{"compound": "CaHAsO4·2H2O", "space_group": "Cc", "method": "r2SCAN+rVV10", "max. phonon frequency [cm-1]": 3605, "highest LO phonon frequency at Γ [cm-1]": 3605, "DOS-weighted average phonon frequency ωav [cm-1]": 880, "Debye characteristic temperature from the first moment of the phonon spectrum [K]": 1688, "width of the widest forbidden frequency range between phonon bands [cm-1]": 1286, "ZPE [meV atom⁻¹]": 163.6}
{"compound": "CaMgTe₂O₆", "space_group": "C2/c", "method": "DFT (r2SCAN)", "max. phonon frequency [cm-1]": 863, "highest LO phonon frequency at Γ [cm-1]": 863, "DOS-weighted average phonon frequency ωav [cm-1]": 335, "Debye characteristic temperature from the first moment of the phonon spectrum [K]": 643, "width of the widest forbidden frequency range between phonon bands [cm-1]": 109, "ZPE [meV atom⁻¹]": 62.4}
{"compound": "YAl", "space_group": "Cmcm", "method": "DFT (r2SCAN)", "max. phonon frequency [cm-1]": 340, "DOS-weighted average phonon frequency ωav [cm-1]": 176, "Debye characteristic temperature from the first moment of the phonon spectrum [K]": 338, "width of the widest forbidden frequency range between phonon bands [cm-1]": 57, "ZPE [meV atom⁻¹]": 32.8, "specific heat capacity at constant volume cV (T = 298 K) [kJ/(kg K)]": 0.401}
{"compound": "CoAgPO₄", "space_group": "P-1", "method": "r2SCAN+U", "max. phonon frequency [cm-1]": 1158, "highest LO phonon frequency at Γ [cm-1]": 1150, "DOS-weighted average phonon frequency ωav [cm-1]": 413, "Debye characteristic temperature from the first moment of the phonon spectrum [K]": 793, "width of the widest forbidden frequency range between phonon bands [cm-1]": 313, "ZPE [meV atom⁻¹]": 76.8}
{"compound": "AlGaCa₂O₅", "space_group": "Ima2", "method": "DFT (r2SCAN)", "max. phonon frequency [cm-1]": 780, "DOS-weighted average phonon frequency ωav [cm-1]": 371, "Debye characteristic temperature from the first moment of the phonon spectrum [K]": 711, "width of the widest forbidden frequency range between phonon bands [cm-1]": 9, "ZPE [meV atom⁻¹]": 68.9, "specific heat capacity at constant volume cV (T = 298 K) [kJ/(kg K)]": 0.660}
{"compound": "MnSr₃As₃", "space_group": "Pnma", "method": "r2SCAN+rVV10", "max. phonon frequency [cm-1]": 218, "DOS-weighted average phonon frequency ωav [cm-1]": 127, "Debye characteristic temperature from the first moment of the phonon spectrum [K]": 243, "width of the widest forbidden frequency range between phonon bands [cm-1]": 11, "ZPE [meV atom⁻¹]": 23.5, "specific heat capacity at constant volume cV (T = 298 K) [kJ/(kg K)]": 0.311}
{"compound": "Cu2MnSnTe2Se2", "space_group": "C2", "method": "r2SCAN+rVV10", "remark": "may be too low, without LO-TO splitting", "max. phonon frequency [cm-1]": 234}
{"compound": "Sr₄LiSi₄N₈F", "space_group": "P4nc", "method": "DFT (r2SCAN)", "max. phonon frequency [cm-1]": 1124, "DOS-weighted average phonon frequency ωav [cm-1]": 437, "Debye characteristic temperature from the first moment of the phonon spectrum [K]": 839, "width of the widest forbidden frequency range between phonon bands [cm-1]": 241, "ZPE [meV atom⁻¹]": 81.3, "specific heat capacity at constant volume cV (T = 298 K) [kJ/(kg K)]": 0.520}